rev-vdW-DF2 gives scission of RhH(PF₃)* into Rh(PF₃)* and H* on Si-terminated MnP-type RhSi(011) (cell axes ordered b < a < c) a Rh-H bond length in the transition state (breaking bond) of 3.40 Å, an abs(ν_imag) at the TS, rigid slab of 483 1/cm, a net atomic Bader charges summed over the adsorbate in the transition state of -0.98 e and a zero-point energy correction to the forward activation energy of -0.05 eV.
rev-vdW-DF2 predicts that the reaction RhHCl₂* + H* → RhCl₂* + H₂* on the Al/Rh-terminated RhAl(110) surface has a Rh-H bond length in the transition state (breaking bond) of 2.14 Å, a H–H distance at the transition state (forming bond) of 1.07 Å, an abs(ν_imag) at the TS, rigid slab of 440 1/cm, a net atomic Bader charges summed over the adsorbate in the transition state of -1.53 e and a zero-point energy correction to the forward activation energy of -0.05 eV.